We ran HSE06 on tetragonal SrCa3Zn2 [P4/mmm, #123] and found that its calculated Eg is 0.00 eV.
We ran HSE06 on monoclinic Ba2Ca2Au4AsP3 [Cm, #8] and found that its calculated Eg is 0.00 eV.
We ran r²SCAN on orthorhombic Hf3VCN3 [Pmmm, #47] (on the lattice of Hf3TiCN3) and found that its calculated Eg is 0.00 eV.
We ran LDA on hexagonal Na2AgAuTe2 [P-6m2, #187] and found that its calculated Eg is 0.00 eV.
We ran HSE06 on Sr4MnPdO6 [C2/m] (remark: doubtful) and found that its calculated Eg is 0.86 eV.
When NaAgHgGeSSe3 [P1] (+1% biaxial strain in the (010) plane) is calculated with HSE06, the calculated Eg is 1.18 eV.
When tetragonal TaNi [P4/nmm, #129] (+1.5% biaxial strain in the (001) plane) is calculated with HISS, the calculated Eg is 0.00 eV.
When rhombohedral CsYSeTe [R3m, #160] is calculated with evGW0@r2SCAN, the calculated Eg is 2.91 eV.
When Rh4NiIrAl6 [I4/mmm] is calculated with HSE03, the calculated Eg is 0.00 eV.
When Li2CdF6 [Fm-3m] is calculated with LDA (remark: doubtful: a missing or small moment may come from starting with too little spin, or none), the calculated Eg is 0.00 eV.
When tetragonal Y4PdZn [P4/mmm, #123] is calculated with OFR2, the calculated Eg is 0.00 eV.
When orthorhombic Na2PtSe2 [Cmc21, #36] is calculated with evGW@r2SCAN, the calculated Eg is 2.36 eV.
We ran HSE06+D3(BJ) on monoclinic SnSiP2 [Cm, #8] and found that its calculated Eg is 0.60 eV.
When orthorhombic ScMo5 [Cmmm, #65] is calculated with HSE06, the calculated Eg is 0.00 eV.
We ran LC-ωPBE on hexagonal NaO [P63/mmc, #194] (at 3 GPa) and found that its calculated Eg is 9.96 eV.
When 2H-CrS2 is calculated with LDA, the calculated Eg is 0.65 eV.